{"compound": "bare Cu(111)", "system": "surface Cu atom (bonded to 9 Cu, and to C and Co of the adsorbate; 0.1 Å above the adsorbate-free surface's top heavy atom; one of 6 alike) beside reacted Co2(CO)8 (split into 2 × C4CoO4 (on Cu)), coverage 1.14 per nm²", "method": "RPBE ΔSCF on r2SCAN+rVV10 geometries", "remark": "its lab check passed, but had no case like this; other products may be lower", "EB(Cu 2p3/2) (EF = 0, calibrated to one experimental line) [eV]": 933.03, "XPS chemical shift of Cu 2p3/2 from the substrate component [eV]": 0.22}